DFT results

## free-standing ZrO2 slab (parent phase: monoclinic P21/c, orientation: (001), cation layers: 6), 2×1 cell, bare, doped with 1 Ta for Zr and 1 N for O per 54 Å² cell, dopants in the outermost cation layer
LDA on r2SCAN+rVV10 geometries results
remark: the same calculation in r2SCAN+rVV10 missed its lab check
segregation energy from the film's middle (negative if favorable): -0.629 eV per Ta